Calculated properties

DFT (PBE) gives a neutral carbon-site vacancy (V_{C}) in B1 TaC (32-atom host supercell, C-rich regime) an energy of formation of 0.6 eV.
DFT (LDA) predicts that a neutral cadmium-on-magnesium antisite (Cd_{Mg}) in tetragonal ZnHgCdMgTe4 (I-4) (32-atom supercell, referenced to the pure elements) has an energy of formation of 0.9 eV.
DFT (PBE) predicts that a neutral aluminum-site vacancy (V_{Al}) (site 4 of 4) in trigonal Al4Ga2PAs5 (P3m1) (36-atom supercell, referenced to the pure elements) (remark: doubtful: it includes the strain energy of another functional's geometry) has an energy of formation of 3.6 eV.
PBE+rVV10L gives a neutral Hf interstitial in monoclinic HfO2 (P21/c) (24-atom cell, Hf-rich) (remark: doubtful: it includes the strain energy of another functional's geometry) an energy of formation of 5.7 eV.
MACE-MPA-0 (machine-learned potential) gives a neutral silicon-site vacancy (V_{Si}) in FeB-type TiSi (Pnma) (32-atom host supercell, Ti-rich regime) an energy of formation of 0.7 eV.
rev-vdW-DF2 predicts that a neutral germanium-site vacancy (V_{Ge}) in trigonal Ge2As2Te5 (P-3m1) (36-atom supercell, referenced to the pure elements) has an energy of formation of 0.4 eV.
MACE-MPA-0 (machine-learned potential) predicts that the neutral gallium self-interstitial (Ga_{i}) in GaInO3 II (30-atom supercell, referenced to the pure elements) has an energy of formation of 3.6 eV.
PET-OMAD-S (machine-learned potential) gives a neutral lanthanum-site vacancy (V_{La}) in tetragonal Ga3CuLa (I4mm) (25-atom supercell, referenced to the pure elements) an energy of formation of 3.4 eV.
DFT (PBEsol) predicts that the neutral tin self-interstitial (Sn_{i}) in orthorhombic ordered Sn0.25Ge0.75 (Pmn2_1) (32-atom host supercell, Sn-rich regime) (remark: doubtful: it includes the strain energy of another functional's geometry) has an energy of formation of 2.4 eV.
DFT (r2SCAN) gives the neutral indium self-interstitial (In_{i}) in trigonal AlGa3In4N8 (P3m1) (48-atom supercell, referenced to the pure elements) (remark: doubtful: the cell, or its vacuum, may be too small for this result) an energy of formation of 5.9 eV.
SevenNet-l3i5 (machine-learned potential) gives a neutral F interstitial in Ge2BiSbTe5 (R3m) (36-atom cell, from the pure elements) (remark: doubtful: it includes the strain energy of another functional's geometry) an energy of formation of -1.8 eV.
DFT (r2SCAN) gives a neutral aluminum-site vacancy (V_{Al}) (site 3 of 3) in monoclinic ordered Ba0.5Sr0.5Al4 (C2/m) (30-atom supercell, referenced to the pure elements) (remark: doubtful: it includes the strain energy of another functional's geometry) an energy of formation of 1.4 eV.
MACE-MPA-0+D3(BJ) (machine-learned potential) predicts that a neutral oxygen-site vacancy (V_{O}) (site 1 of 2) in trirutile MgSb2O6 (36-atom supercell, referenced to the pure elements) has an energy of formation of 4.1 eV.
DFT (PBE) gives a neutral silicon-site vacancy (V_{Si}) in tetragonal SiC (I4/mmm) (in-plane strain: +2% biaxial, plane: (001), cell size: 32 atoms, μ_Si at the Si-rich limit) (remark: doubtful: it includes the strain energy of another functional's geometry) an energy of formation of 2.0 eV.
DFT (PBEsol) gives a neutral Al vacancy (site 1 of 2) in ScGaAl2O6 (R3) (40-atom cell, from the pure elements) an energy of formation of 11.6 eV.
DFT (r2SCAN) predicts that a neutral iron-site vacancy (V_{Fe}) in R-phase FeBiO3 (30-atom supercell, referenced to the pure elements) (remark: doubtful) has an energy of formation of 5.2 eV.
DFT (LDA) gives a neutral Si vacancy in Ti3MoSi2C6 (C2) (36-atom cell, from the pure elements) (remark: doubtful: it includes the strain energy of another functional's geometry) an energy of formation of 4.0 eV.
LAK predicts that a neutral bismuth-site vacancy (V_{Bi}) in rhombohedral BiKS2 (R-3m) (28-atom supercell, referenced to the pure elements) (remark: doubtful: it includes the strain energy of another functional's geometry) has an energy of formation of 5.0 eV.
r2SCAN+D4 predicts that a neutral arsenic-site vacancy (V_{As}) (next to 1 Ga and 3 In) in trigonal Ga5InAs2Sb4 (P3m1) (36-atom supercell, referenced to the pure elements) (remark: doubtful: it includes the strain energy of another functional's geometry) has an energy of formation of 2.8 eV.
DFT (PBEsol) predicts that a neutral Ag vacancy (10-fold site) in beta-Ag2Te (P21/c) (24-atom cell, Te-rich) has an energy of formation of 0.2 eV.
DFT (PBEsol) gives a neutral manganese-site vacancy (V_{Mn}) in LiNbO3-type MnTiO3 (40-atom supercell, referenced to the pure elements) an energy of formation of 0.9 eV.
PBE+D3(BJ) gives the neutral selenium self-interstitial (Se_{i}) in trigonal Se (P3_121) (27-atom supercell, referenced to the pure elements) an energy of formation of 1.7 eV.
DFT (LDA) predicts that a neutral Se vacancy (site 4 of 4) in WSeTe (P3m1) (36-atom cell, from the pure elements) (remark: doubtful: it includes the strain energy of another functional's geometry) has an energy of formation of 3.7 eV.
DFT (PBEsol) gives the neutral carbon self-interstitial (C_{i}) in rhombohedral ZrHfCN (R3m) (28-atom supercell, referenced to the pure elements) an energy of formation of 4.4 eV.
DFT (r2SCAN) gives a neutral titanium-site vacancy (V_{Ti}) (next to 6 N) in triclinic Ti6CN5 (P-1) (24-atom supercell, referenced to the pure elements) an energy of formation of 3.7 eV.
DFT (r2SCAN) predicts that a neutral As-on-Zn antisite in ZnSnAs2 (R3m) (28-atom cell, from the pure elements) has an energy of formation of 2.3 eV.
DFT (PBE) predicts that a neutral C vacancy in CrMo3C2N2 (P-6m2) (32-atom cell, from the pure elements) (remark: doubtful: it includes the strain energy of another functional's geometry) has an energy of formation of 1.4 eV.
r2SCAN+D3(BJ) predicts that a neutral Li interstitial in Al3PAs2 (P3m1) (24-atom cell, from the pure elements) (remark: doubtful: it includes the strain energy of another functional's geometry) has an energy of formation of 0.5 eV.
DFT (PBE) gives a neutral gallium-site vacancy (V_{Ga}) (4-fold site) in rhombohedral Al2Ga2ZnPt (R3m) (24-atom supercell, referenced to the pure elements) (remark: doubtful: it includes the strain energy of another functional's geometry) an energy of formation of 0.8 eV.
DFT (LDA) gives a neutral Sb-on-In antisite in zinc-blende InSb (F-43m) (32-atom cell, Sb-rich) (remark: doubtful: it includes the strain energy of another functional's geometry) an energy of formation of 1.0 eV.
DFT (PBE) gives a neutral tellurium-site vacancy (V_{Te}) (next to 1 Hf and 2 Pt) in a sheet of PtHfSe2Te2 (36-atom supercell, referenced to the pure elements) (remark: doubtful: it includes the strain energy of another functional's geometry) an energy of formation of 1.0 eV.
DFT (PBE) gives a neutral antimony-on-gallium antisite (Sb_{Ga}) in trigonal Al2GaSb3 (P3m1) (24-atom supercell, referenced to the pure elements) (remark: doubtful) an energy of formation of 1.6 eV.